DFT results

Q: What does r²SCAN+rVV10 give for AgIn2AsS2 in No. 119?
A: The r2SCAN Boltzmann-transport lattice thermal conductivity κl along the best-conducting direction at 300 K is 1.80 W/(m K).

Q: What does the bands' velocities (r²SCAN, with PBEsol's spin-orbit correction) give for NiAs-type ScTe in P63/mmc?
A: The plasma frequency ωp (r²SCAN, with any spin-orbit correction) is 3.12 eV.

Task: estimate the r2SCAN result for FeAl3Si2 in No. 108.
Answer: shear modulus μ 84 GPa and Young's modulus E 207 GPa

Q: What does r²SCAN+rVV10 give for Fe3Ge in No. 221?
A: The spectral width of the hyperbolic region is 0.00 eV, the C*ab is 8, the L* colour parameter is 82, the a* (redness/greenness) is -1, the b* is 8 and the smallest eigenvalue of the plasma frequency tensor is 5.40 eV.

Q: What does r2SCAN give for a (10-10)-oriented Sr3Ir(CN)3 surface in No. 176?
A: The valence band maximum below the vacuum level is 2.62 eV.

Q: What does r2SCAN give for SmZn2 in Imma (remark: 4f moments left out)?
A: The total magnetic moment per atom is 0.00 μ_B/atom.

Q: What does TASK give for MgZn4Te5 in P3m1?
A: The calculated smallest vertical gap minus fundamental gap at the TASK level is 0.00 eV.

Q: What does r2SCAN give for YHf2Ga9 in No. 123?
A: The shear modulus μ is 39 GPa and the Young's modulus E is 103 GPa.